Calculated properties

| Crystal | Symmetry | Case | Method | Average nearest-neighbor outward relaxation at the defect site [Å] | Displacement d$_{max}$ of the most displaced host atom [Å] |
|---|---|---|---|---|---|
| Nb$_{4}$Pt | Fmmm, orthorhombic | neutral Nb on the Pt site, simulation box of 35 atoms | r2SCAN | 0.022 | 0.118 |
| Sc$_{4}$Sb$_{2}$PS | P2/m, monoclinic | neutral Sc-site vacancy (next to 2 P, 1 S and 3 Sb), simulation box of 32 atoms | r2SCAN | -0.010 | 0.150 |
| CsCl-type YbPd | - | neutral Pd-site vacancy, simulation box of 32 atoms | r2SCAN | 0.009 | 0.011 |
| TaPt3Se6Te2 | P3m1 | neutral Se vacancy (site 1 of 6), 36-atom cell | r2SCAN+D3(BJ) | 0.405 | 0.451 |